Simulation summary

PET-OMAD-S (machine-learned potential) run on Li₂CsTeI (I4mm, #107) finished: bulk modulus B0 = 14 GPa
DFT (PBEsol) run on TiBaF₆ (Fm3̄m, #225) finished: bulk modulus B0 = 45 GPa
DFT (PBEsol) run on Pt₃W₂ (I4/mmm, #139) finished: bulk modulus B0 = 305 GPa
rVV10 run on NbCdCl4 (C2/m) finished: bulk modulus B0 = 14 GPa
DFT (PBEsol) run on InAl₅Y₆O₁₈ (Cm, #8) finished: bulk modulus B0 = 172 GPa
DFT (PBEsol) run on TaAu5 (Cmmm) finished: bulk modulus B0 = 185 GPa
DFT (PBEsol) run on MoSiGe (P3₂12, #153) finished: bulk modulus B0 = 200 GPa
DFT (PBEsol) run on TlYTeS (C2/m, #12) finished: bulk modulus B0 = 41 GPa
DFT (PBEsol) run on PtLiRbF₆ (P312, #149) finished: bulk modulus B0 = 26 GPa
DFT (r2SCAN) run on AgSrO₂ (P4/mmm, #123) finished: bulk modulus B0 = 106 GPa
DFT (PBEsol) run on Ba₂AsTaO₆ (Fm3̄m, #225) finished: bulk modulus B0 = 152 GPa
DFT (PBEsol) run on ordered In₀.₅Al₀.₅S (I4/mcm, #140) finished: bulk modulus B0 = 40 GPa
MACE-MPA-0 (machine-learned potential) run on ordered In₀.₆Ga₀.₄P₀.₄Sb₀.₆ (C2, #5) finished: bulk modulus B0 = 51 GPa
DFT (PBEsol) run on InSi₅ (P4/mmm, #123) finished: bulk modulus B0 = 66 GPa
MACE-MPA-0 (machine-learned potential) run on Zr8Pt2CuNi (I4/mmm) finished: bulk modulus B0 = 148 GPa
MACE-MPA-0 (machine-learned potential) run on Ag₈ScHf (P4/m, #83) finished: bulk modulus B0 = 96 GPa
DFT (PBEsol) run on AgSr₂Sb (R3̄m, #166) finished: bulk modulus B0 = 38 GPa
GFN1-xTB (tight binding) run on B₄P₂AsSb (P4̄m2, #115) finished: bulk modulus B0 = 148 GPa
BEEF-vdW run on Pd₃NiRu₄P₄ (P4̄3m, #215) finished: bulk modulus B0 = 200 GPa
MACE-MPA-0+D3(BJ) (machine-learned potential) run on ZnPSe₂S (P1̄, #2) finished: bulk modulus B0 = 40 GPa
DFT (PBEsol) run on Zr₃MgAs (Pm3̄m, #221) finished: bulk modulus B0 = 92 GPa
PET-OMat-S (machine-learned potential) run on Sn5C3Ge2 (I-4m2) finished: bulk modulus B0 = 76 GPa
DFT (PBEsol) run on MgGeSe₂ (P3̄m1, #164) finished: bulk modulus B0 = 64 GPa
DFT (PBEsol) run on AuNa₃Te₂ (R3̄c, #167) finished: bulk modulus B0 = 21 GPa
DFT (PBEsol) run on SrLaRu2Sn2 (P4mm) finished: bulk modulus B0 = 62 GPa
DFT (PBEsol) run on Sc2GaAlN4 (P4/mmm) finished: bulk modulus B0 = 218 GPa
PET-OMat-S (machine-learned potential) run on InNi₂Nb (Fm3̄m, #225) finished: bulk modulus B0 = 169 GPa
PET-OMAD-S (machine-learned potential) run on RhF3 (R-3c) finished: bulk modulus B0 = 62 GPa
hybrid DFT (HSE06) run on Ru₆Ti₂B (Fm3̄m, #225) finished: bulk modulus B0 = 283 GPa
PET-OMAD-S (machine-learned potential) run on Ti2RuZn (P4/mmm) finished: bulk modulus B0 = 152 GPa
DFT (PBEsol) run on In₂Cd₂O₅ (R3m, #160) finished: bulk modulus B0 = 131 GPa
hybrid DFT (HSE06) run on ordered In₀.₂₅Al₀.₇₅P₀.₅Sb₀.₅ (P4̄m2, #115) finished: bulk modulus B0 = 66 GPa